DFT results

Crystal, Case, Functional, Remark, Interaction energy at a separation of 0.07 Å [eV], Interaction energy at a separation of 0.1 Å [eV], Interaction energy at a separation of 0.125 Å [eV], Interaction energy at a separation of 0.15 Å [eV], Interaction energy at a separation of 0.2 Å [eV], Interaction energy at a separation of 0.25 Å [eV]
an isolated pair of neutral He and Nb atoms, "lowest electronic state found, relative to the separate atoms", scalar-relativistic r2SCAN, not checked against measurements, 9747.0, 5696.4, 3946.6, 2859.8, 1662.2, 1074.4